RbGeSbBr6 in P312 by DFT-HSE06 => me* 0.62 m0
BaRu2O6 in P-31m, (11-20) slab, 7.9 Å film by DFT-HSE06 (remark: doubtful: this k-mesh is coarse for a metal) => vacuum work function 5.31 eV
LaScO3 in P21/m, (001) surface, 6.4 Å film by DFT-HSE06 => electron affinity 1.50 eV
germanium monophosphide in P-3m1, atomically thin sheet, 2 layers by DFT (LDA) => electron affinity 4.60 eV
CuCdBi in F-43m by MACE-MPA-0 (machine-learned potential) => compression modulus 55 GPa
YCu2Zn in Pnma by DFT-HSE06 => electronic density of states near the Fermi level (within about 0.4 eV) 0.423 states/eV per atom
FeRh2In in Fm-3m, (110) slab, 8.7 Å film by DFT-PBEsol => calculated electronic band gap 0.00 eV
Ta3Bi2S6 in P6_3/mcm, substitutional Mo impurity at the Bi site (Mo(Bi)), 1 in 8 by HSE12 => electronic density of states near the Fermi level (within about 0.4 eV) 0.276 states/eV per atom, DOS spin polarization near EF 21.68 %, net spin magnetic moment per cell 1.214 μB, maximum site-projected spin moment 3.056 μB
Hf2Zn2Ga in Cmmm, (110) slab, 4.0 Å film by mTASK => vacuum work function 3.72 eV
SnSiGe2 in P3m1, substitutional Bi impurity at the Ge site (Bi(Ge)) (site 2 of 8), 1 in 24 by DFT-HSE06 (remark: doubtful: it includes the strain energy of another functional's geometry) => substitution energy E_sub 1.18 eV
NbIr7 in Fm-3m, substitutional Ag impurity at the Ir site (Ag(Ir)) (next to 12 Ir), 1 in 28 by DFT-r2SCAN => lattice parameter a 7.761 angstrom, mean dopant-site bond length (CN = 12) 2.803 angstrom, relative change in volume per atom 0.616 %
Co3Cu in R-3m, (11-20) slab, 7.4 Å film by HISS => calculated electronic band gap 0.00 eV
CaCo2Si2, thin (100)-oriented layer, about 10 Å thick, with Ni for the outermost Co by DFT-PBEsol => vacuum work function 4.08 eV
BaMnAs2O8 in C2/m, neutral H in an interstitial position (H(i)), 36-atom cell by DFT-r2SCAN (remark: not the ground state; doubtful) => calculated largest Eg near the Fermi energy 1.402 eV
YNb2O6 in C2/m, (010) slab, 3.8 Å film by HISS (remark: doubtful: it includes the strain energy of another functional's geometry) => surface formation energy 0.83 J/m2
Y3CuGa2Al3 in P31m, neutral Y on the Al site (Y(Al)), 27-atom cell by DFT-HSE06 => electronic density of states near the Fermi level (within about 0.4 eV) 0.362 states/eV per atom
SrO2 in Cmcm, (100) surface, 5.2 Å film by DFT-HSE06 => calculated smallest valence-to-conduction band gap at the same k-point 3.897 eV
Pd3S in Cmcm by v2-sregTM => electronic density of states near the Fermi level (within about 0.2 eV) 0.388 states/eV per atom
WNi3Pt3Cu5 in Cm by EAM (force field) (remark: doubtful: it relaxed to a cell whose proportions differ from the given one's by over 8%) => cell volume per atom 12.3 Å³ per atom
clinohedrite (CaH2ZnSiO5), substitutional N impurity at the O site (N(O)) (site 5 of 5), 1 in 20 by DFT-PBEsol => net spin magnetic moment per cell 1 μB, maximum site-projected spin moment 0.491 μB
Al6AsP5 in Cm by DFT-PBEsol => empirical Vickers hardness estimate 6.745 GPa, longitudinal wave speed cL in a polycrystal 7.441 km/s, speed of sound (shear waves, polycrystal) 4.145 km/s, Debye characteristic temperature from elastic data 499.3 K
LaTlI in P-3m1 by DFT (LDA) (remark: doubtful: it includes the strain energy of another functional's geometry) => heat of formation -1.13 eV per atom
TaPtS2Se2 in Cm, sheet, 3 layers by DFT-r2SCAN (remark: doubtful) => vacuum work function 4.81 eV
RhAu3Cu4 in C2/m, (100) surface, 6.0 Å film by N12 => vacuum work function 4.62 eV